According to HSE06+D3(BJ), In replacing Sn (site 1 of 2) in triclinic Se10Sn3Ta2 [#2] (site fraction 1/6) has a DOS near EF (about ±0.4 eV) of 0.177 states/eV per atom.